Calculated properties

1. cleavage of chain-like *C6 into *CCCCC and *C on the Si-terminated (111) facet of CoSi₂, chain-C6: a chain of bare carbon atoms: harmonic transition-state theory on RPBE//rev-vdW-DF2 (remark: the surface itself rearranges) log₁₀ of the forward rate constant kf (s⁻¹) at 200 °C 0.0, log₁₀ of the forward rate constant kf (s⁻¹) at 300 °C 2.3, log₁₀ of the forward rate constant kf (s⁻¹) at 400 °C 4.0
2. Ag_2 on low-temperature (α) cristobalite SiO₂(101), 4.9 F·nm⁻², lowest form found, unreacted with the surface: DFT-PBEsol (remark: the same calculation in r2SCAN+rVV10 missed its lab check) energy released per atom when isolated adatoms aggregate into the cluster (positive if exothermic) 1.00 eV, E_detach (one atom to an isolated adatom) 1.99 eV, energy per atom above the bulk-metal reference 2.04 eV, energy released per atom on forming the adsorbed cluster from free gas-phase atoms (positive if exothermic) 1.05 eV
3. am-InGaZnO₄, In atom (bonded to 6 O at 2.04 to 2.44 Å), defect-free, quenched sample 7: r2SCAN with semicore states (remark: such values missed their lab check, which had only other elements; a learned potential made the glass) nuclear quadrupole interaction constant C_Q(¹¹⁵In) 221 MHz
4. the aqueous reaction H2O2 + Ge(OH)3(OGeF2(OH)) → GeF2(OH)(OOH) + Ge(OH)4, undissociated molecules at 1 mol/L in pure water, no explicit solvent: DLPNO-CCSD(T)/CBS//B3LYP-D4 plus ωB97M-V/SMD solvation (remark: checked against only a few measurements) ΔrG(25 °C) 24.6 kJ/mol
5. the aqueous cleavage of the Si-N bond of Si(NH2)2F-NHSiH3 (a cluster model of silicon nitride) by acid hydrolysis with H3O⁺, 1 further explicit water, etchant at 1 mol/L, an alternative to the lowest path found, associative path: LC-ωPBE-D3(BJ)/SMD//B3LYP-D4 (remark: this method missed its lab check; with so few waters the separated reactants lie too high, so the etchant seems too reactive; ωB97M-V's Si-N barriers are far below those from measured etch rates) ΔG‡(25 °C, largest rise from reactants or any earlier minimum) 78.8 kJ/mol
6. dissociation of AlBr₂I⁻ into AlBr₂ and I⁻ in the gas phase: ωB97M-V//ωB97X-D3(BJ) (remark: not checked against measurements) dissociation energy (T = 0 K) 1.98 eV
7. isolated Pt adatom on O-terminated TiN(111) (a full O monolayer in place of the next N layer): transition-state theory on RPBE with r2SCAN+rVV10's prefactor (remark: the same calculation in r2SCAN+rVV10 missed its lab check on barriers; the adatom is metastable, as it's lower once it enters or rearranges the surface; an idealized termination) k_hop per path along the easiest direction (T = 25 °C) 2.5e+07 s⁻¹, k_hop per path along the easiest direction (T = 100 °C) 3.3e+08 s⁻¹, k_hop per path along the easiest direction (T = 250 °C) 6.2e+09 s⁻¹, k_hop per path along the easiest direction (T = 400 °C) 3.2e+10 s⁻¹
8. Si₀.₅Ge₀.₅(100)-2×1 with one H saturating the dangling bond of each dimer atom, etch step (*GeH)(*Si)2SiF + HF(g) → (*GeH)(*Si)SiF2 + *SiH (HF breaking the Si-Si back bond), at the Si that starts bonded to F at 1.62, Si at 2.35, Si at 2.36 and Ge at 2.46 Å, whose 2.36 Å bond breaks, 1.22 nm² cell: RPBE//r2SCAN+rVV10 (remark: r2SCAN+rVV10 missed its lab check on barriers; one random arrangement of the alloy) Ea (from the adsorbed state) 1.56 eV, saddle-point energy relative to the separated-reactant asymptote 1.49 eV, reverse activation barrier 1.97 eV
9. amorphous 3:1:2 indium-gallium-zinc oxide, Zn atom (bonded to 5 O; 3.48 Å from the defect) at an O vacancy (charge 0; the missing O was bonded to 2 In and 1 Ga; nearest metals In at 1.7 Å, In at 2.3 Å, Ga at 2.4 Å, Ga at 3.1 Å and Zn at 3.5 Å): LAK on r2SCAN geometries (remark: such values missed their lab check; a learned potential made the glass; it may ionize in a larger cell) ⁶⁷Zn NQCC (C_Q) 23.2 MHz
10. gas-phase dissociative ionization e⁻ + FeCp(SiH3)(CO)2 → FeCp(SiH3)(CO)⁺ (rearranged) + CO + 2 e⁻: PBE0-D3(BJ)//ωB97X-D3(BJ) (remark: not checked against measurements; the double hybrid and the other functionals disagree; a ground state's spin is unsure) thermodynamic threshold (T = 0 K) 8.76 eV
11. ruthenium metal in Fm3̄m, No. 225, Ru-site Sc at the (111) ISF: r2SCAN (VASP) Bader charge of Sc at the site nearest the fault plane 1.4 e, distance from Sc on the site closest to the fault plane to its nearest Ru neighbor 2.714 Å, off-center displacement of Sc at the site closest to the fault plane 0.06 Å, Bader charge on Sc in the bulk-like region far from the fault 1.5 e, shortest nearest-neighbour distance d(Sc–Ru) at a site remote from the fault 2.753 Å, off-center displacement of Sc far from the fault 0.00 Å
12. In-Zn-O in the amorphous phase (In:Zn at. ratio 1:3), O atom (bonded to 4 Zn; 2.91 Å from the defect) at an O vacancy holding two H (charge +2; as one H on metal and a hydroxyl; the missing O was bonded to 3 In and 1 Zn; nearest metals Zn at 2.1 Å, In at 2.1 Å, In at 2.2 Å, In at 2.7 Å and Zn at 2.8 Å): DFT-r2SCAN (remark: not checked against measurements; a learned potential made the glass; without the cell's charged background, about 0.2 eV higher per unit of positive charge; with the core hole its sign may differ) O 1s XPS binding energy shift (initial-state approximation) referenced to the mean of all O sites in the defect-free film 0.20 eV, O 1s binding energy shift without final-state effects, relative to the same atom in the absence of the defect 0.10 eV
13. Si(111) terminated with one Br per outermost Si atom, etch step (*Si)3SiBr + Br(g) → (*Si)2SiBr2 + *Si• (Br• breaking the Si-Si back bond), 1.15 nm² cell: HSE06-D3(BJ)//r2SCAN+rVV10 (remark: this method missed its lab check on barriers; a higher saddle may lie on the way; a lower path may exist; its electronic state is in doubt; semilocal DFT tends to lower or remove radicals' barriers; the saddle covers only part of the step) Ea from the adsorbed state 2.49 eV
14. aniline adsorbed on bare W(110), coverage 0.88 per nm², intact: r2SCAN+rVV10 energy cost of deforming the surface to its adsorbed geometry 0.31 eV, energy cost of distorting the adsorbate from its free geometry to its adsorbed geometry 2.19 eV, adsorbate-slab interaction energy, excluding deformation energies -6.19 eV, nonlocal dispersion component of E_ads -0.82 eV
15. a-Al₂O₃ (7.2 OH/nm²), reaction [C6H13S]* + MoO2Cl2 → Cl* + [C6H13S]MoO2Cl at a full inhibitor layer of hexanethiol (bound by HexSH + OH* → C6H13S* + H2O; 4.5 per nm²), 1.11 nm² cell: rev-vdW-DF2//r2SCAN+rVV10 (remark: not checked against measurements; one patch of a glass that a learned potential made; the slab has a lower form) energy change of reaction from isolated reactants to adsorbed products -0.23 eV
16. Mo(110) slab with a p(2×1) array of O adatoms in threefold-coordinated hollows (½ monolayer), Ga atom (in C2H6Ga; bonded to 2 C, and to 2 O of the surface) of reacted GaMe3 (split into C2H6Ga (on O) and CH3 (on Mo)), coverage 0.89 per nm²: r2SCAN+rVV10 (remark: other products may be lower) d_Ga-C 1.95 Å, Ga(adsorbate)-O(surface) bond distance 2.02 Å, height above the topmost non-hydrogen atom of the adsorbate-free surface 1.7 Å
17. a free-standing (001) film of 8 cation layers cut from polar orthorhombic (Pca21) Hf0.5Zr0.5O2, polar axis c, Hf and Zr in alternate planes, with 2 × (O replaced by 2 F) on each face per 26 Å² cell, faces named by its polarization as cut: r2SCAN+rVV10 (remark: not checked against measurements; the film left that phase as it relaxed, and what it became depends on the search) layer-averaged bond length for cation layer 7 (layer 1 at the positive polar face) 2.121 Å, layer-averaged bond length for cation layer 8 (layer 1 at the positive polar face) 2.086 Å
18. single Ag atom on freestanding 1T-HfS₂ monolayer with one S vacancy in the top S layer, where it lands from above: r2SCAN+rVV10 atoms-in-molecules (AIM) charge on Ag -0.38 e, shortest Ag-Hf distance 2.90 Å
19. pair of neutral Li and Sc atoms in vacuum, lowest electronic state found, the interaction energy over the bare nuclei's repulsion: scalar-relativistic r2SCAN (remark: not checked against measurements) screening function of the repulsive pair potential at 0.07 Å 0.626, screening function of the repulsive pair potential at 0.1 Å 0.531, screening function of the repulsive pair potential at 0.125 Å 0.469, screening function of the repulsive pair potential at 0.15 Å 0.419, screening function of the repulsive pair potential at 0.2 Å 0.341, screening function of the repulsive pair potential at 0.25 Å 0.278
20. amorphous In-Zn oxide (In:Zn = 1:1), In atom (with a share of the trapped electrons; neighbours O at 2.11, 2.26 and 2.28 Å; nearest metal In at 3.06 Å; 1.67 Å from the defect) at an O vacancy (charge 0; the missing O was bonded to 4 In; nearest metals In at 1.7 Å, In at 2.2 Å, In at 2.3 Å, In at 2.6 Å and Zn at 3.1 Å): HSE06 ΔSCF on r2SCAN geometries (remark: not checked against measurements; a learned potential made the glass; includes a lasting rearrangement of the glass) XPS chemical shift ΔEb of the In 3d level relative to its mean in the defect-free film -0.12 eV
21. CH₂CNHCH(a) → CH₂CNHC(a) + H(a) on the Rh(111) facet: r2SCAN+rVV10//rev-vdW-DF2 (remark: not checked against measurements; the slab's lower magnetic state isn't used) reaction energy relative to isolated adsorbed species, without coadsorbate interactions -0.05 eV
22. Zn/Hf co-substituted wurtzite AlN with cation-site fractions of 16.7% Zn and 16.7% Hf, (0001) film at -1% biaxial strain, one quasi-random Al32Zn8Hf8N48 cell, single domain: DFT-r2SCAN (remark: the same calculation in r2SCAN+rVV10 missed its lab check) d33,eff of a clamped film along the film normal 6.15 pm/V
23. aqueous cleavage of the Si-O bond of SiH-O at a corner of the cage Si4O6, whose other corners bear H (a cluster model of hydrogen silsesquioxane) by water (helped by H3PO4), 3 further explicit waters, etchant at 1 mol/L, an alternative to the lowest path found, associative path: ωB97M-V/C-PCM//B3LYP-D4 (remark: this method missed its lab check) ΔG‡(25 °C, largest rise from reactants or any earlier minimum) 65.3 kJ/mol
24. gaseous PMe2(NCO), name: (isocyanato)dimethylphosphine: r2SCAN-D4//ωB97X-D3(BJ) (remark: not checked against measurements; the ion is at best metastable; a dipole-bound anion wouldn't show in this basis) adiabatic electron affinity (anion is a weakly bound complex of fragments) 0.11 eV
25. wurtzite Al0.75Sc0.25N with Si on 2.08% of the cation sites and C on 2.08% of the anion sites, stress-free, one quasi-random Al35Sc12SiCN47 cell, single domain: r2SCAN+rVV10 (remark: not checked against measurements) stiffness coefficient C11 333 GPa, stiffness coefficient C12 151 GPa, stiffness coefficient C13 129 GPa, stiffness coefficient C33 245 GPa, stiffness coefficient C44 107 GPa
26. gas-phase reaction SiH3(NEt2) + HF → SiH3F + HNEt2: transition-state theory on CCSD(T)//PBE0-D3(BJ) (remark: not checked against measurements; the barrier from the reactants' complex may be much higher) log10(k_obs/s⁻¹) under pseudo-first-order conditions, 100 Pa co-reactant, 200 °C 0.3, log10(k_obs/s⁻¹) under pseudo-first-order conditions, 100 Pa co-reactant, 300 °C 0.6, log10(k_obs/s⁻¹) under pseudo-first-order conditions, 100 Pa co-reactant, 400 °C 0.8
27. H(ads) on NiSi(111) with mixed Ni–Si termination and 13.0 Si(ads) per nm² already present, 1.54 nm² cell: optB88-vdW//rev-vdW-DF2 (remark: the same calculation in rev-vdW-DF2 missed its lab check on clean surfaces; the search may have missed a lower arrangement of the layer; the clean surface's cell may differ in width) shift in adsorption energy vs. the clean surface (positive if weaker) 0.02 eV
28. EtOH adsorbed on fluorinated monoclinic ZrO2(-111), with 18.0 F per nm², coverage 0.75 per nm², intact: r2SCAN+rVV10 (remark: the surface is metastable, as it has a lower form; a bond of the surface opens) min. d(O–Zr), adsorbate O to surface Zr 2.26 Å, shortest O-H···F hydrogen bond length, from adsorbate H to acceptor F 1.64 Å, largest C-O bond length change upon adsorption 0.041 Å, largest O-H bond length change upon adsorption 0.020 Å, largest C-H bond length change upon adsorption -0.013 Å
29. Si vacancy with added 4 H near the interface of SiO2 on the polar faces of 4H-SiC, 3.2 Å into the 4H-SiC from interface 1, the Si face, (0001), of 4H-SiC against SiO2: DFT-HSE06 (remark: one site in one model; shallow levels aren't counted) thermodynamically stable charge state over the entire 4H-SiC band gap 0.00 e
30. gas-phase reaction SbH2(NEtMe) → SbH3 + MeN=CHMe: PBE0-D3(BJ) (remark: not checked against measurements) ΔH_rxn at 298 K 57.6 kJ/mol, entropy of reaction, ΔS_rxn (T = 298 K, P = 1 bar) 154 J/(mol K)
31. single Co atom on freestanding 1H-WSe₂ monolayer with two adjacent Se vacancies in the top Se layer: rev-vdW-DF2 on r2SCAN+rVV10 geometries (remark: not checked against measurements; assumes that the spin changes freely) energy barrier for penetration through the sheet from above, measured from the landing site 3.27 eV, bottom-to-top penetration barrier (Eb) from the as-landed adsorbed state 1.23 eV
32. scission of surface-bound Al(CH₃)₂F into surface-bound Al(CH₃)F and CH₃ on the Al/Ni termination of NiAl(110): optB88-vdW//rev-vdW-DF2 (remark: this method puts whole depositions too far uphill) reaction energy relative to isolated adsorbed species, without coadsorbate interactions 0.22 eV